DFT results

When the (010) surface of Ga3Al2P4Sb (Cm) (7.9 Å film) is calculated with r²SCAN (remark: doubtful: the cell isn't fully relaxed), the E_vac − E_VBM is 5.5 eV.

When a 2D form of Li2ReBr6 (P-31m, No. 162) (2 layers) is calculated with PBEsol (remark: not the ground state), the E_vac − E_VBM is 6.3 eV.

We ran HISS+SOC on a (001) slab of Ba2PN3 (P-1, No. 2) (12.5 Å film) and found that its E_vac − E_VBM is 4.1 eV.

We ran PBEsol on a (010) slab of digallium trisulfide (Cm, No. 8) (5.5 Å film) and found that its E_vac − E_VBM is 5.6 eV.

When the (11-20) surface of LiLuTe2 (P-3m1) (4.2 Å film) is calculated with LDA, the E_vac − E_VBM is 5.9 eV.

When a sheet of Hf2ZrSnS8 (C2/m) (2 layers) is calculated with rVV10, the E_vac − E_VBM is 6.7 eV.

When a sheet of In6Ga2TeSe7 (Cm) (1 layer) is calculated with rVV10 (remark: doubtful), the E_vac − E_VBM is 5.9 eV.

When the (100) surface of Li2TlMnBr6 (P-1) (10.4 Å film) is calculated with HSE06 (remark: doubtful: the cells may differ in a second way, such as a distortion that only some of them made, so their differences needn't come from the stated change), the E_vac − E_VBM is 7.4 eV.

When the (100) surface of Ca4ZnO5 (I4) (11.0 Å film) is calculated with r2SCAN+rVV10, the E_vac − E_VBM is 4.2 eV.

When a (11-20) slab of Pb3CdSnS5 (R3m, No. 160) (4.1 Å film) is calculated with PBEsol, the E_vac − E_VBM is 5.0 eV.

When a 2D form of WMoSSe3 (P21/m, No. 11) (4 layers) is calculated with HSE06+D3, the E_vac − E_VBM is 5.2 eV.

We ran r²SCAN on a (010) slab of CdGePAs (Cc, No. 9) (4.1 Å film) and found that its E_vac − E_VBM is 5.6 eV.

We ran r²SCAN on a (010) slab of P4N6O (Pnnm, No. 58) (6.9 Å film) and found that its E_vac − E_VBM is 6.8 eV.

When a (010) slab of Al2BAs3 (Imm2, No. 44) (17.1 Å film) is calculated with LDA, the E_vac − E_VBM is 4.8 eV.

When a (001) slab of LiPoO2Br (P21/m, No. 11) (21.5 Å film) is calculated with HSE06, the E_vac − E_VBM is 6.5 eV.

When a (100) slab of InGa4P4Sb (Imm2, No. 44) (7.9 Å film) is calculated with PBEsol, the E_vac − E_VBM is 5.1 eV.

We ran r²SCAN on a (001) slab of CsAuTe (Pmma, No. 51) (7.3 Å film) and found that its E_vac − E_VBM is 3.5 eV.

We ran r2SCAN+D3(BJ) on a (010) slab of MgZn3O4 (P21/m, No. 11) (4.5 Å film) and found that its E_vac − E_VBM is 4.6 eV.

We ran PBEsol+D3(BJ) on a (110) slab of B2PAs (I-42d, No. 122) (9.8 Å film) and found that its E_vac − E_VBM is 5.2 eV.

When a 2D form of Sn2InSbTe5 (Cmc21, No. 36) (1 layer) is calculated with rVV10, the E_vac − E_VBM is 4.7 eV.

We ran SG4 on a 2D form of BaV2F12 (P1, No. 1) (1 layer) and found that its E_vac − E_VBM is 9.8 eV.

We ran PBEsol on a (10-10) film of Li3YAs2 (about 11 Å thick (on the ordered crystal's own axes)) and found that its E_vac − E_VBM is 3.8 eV.

When a (010) slab of In5N2P3 (Cm, No. 8) (5.8 Å film) is calculated with r2SCAN+D4, the E_vac − E_VBM is 5.3 eV.

We ran MS2 on a (11-20) slab of KLi2As (R-3m, No. 166) (11.0 Å film) and found that its E_vac − E_VBM is 3.7 eV.

We ran TASK on a 2D form of GeBi2Se4 (R3m, No. 160) (1 layer) (remark: doubtful) and found that its E_vac − E_VBM is 4.8 eV.

When a (100) slab of Cd5Se3Te2 (I-4m2, No. 119) (8.8 Å film) is calculated with HISS, the E_vac − E_VBM is 6.2 eV.

When a (010) slab of Hg3SeTe2 (Imm2, No. 44) (13.6 Å film) is calculated with HSE06, the E_vac − E_VBM is 5.3 eV.

We ran LDA on a (11-20) slab of GaBP2 (P3m1, No. 156) (7.0 Å film) and found that its E_vac − E_VBM is 5.5 eV.

When the (0001) surface of α-Ga2O3 (R-3c) (9.0 Å film) is calculated with r²SCAN, the E_vac − E_VBM is 7.0 eV.

We ran HSE06 on a 2D form of In2ZrI6 (R-3, No. 148) (1 layer) and found that its E_vac − E_VBM is 5.9 eV.

We ran vdW-DF-cx on a (0001) slab of tin sesquiselenide (R-3c, No. 167) (6.5 Å film) and found that its E_vac − E_VBM is 4.9 eV.

When a (110) slab of Sr2AuSb (Fm-3m, No. 225) (13.7 Å film) is calculated with r2SCAN+rVV10, the E_vac − E_VBM is 3.3 eV.